r2SCAN+U predicts that RbK2CoF6 in R-3m (no spin) has a volume of 17.7 Å³/atom.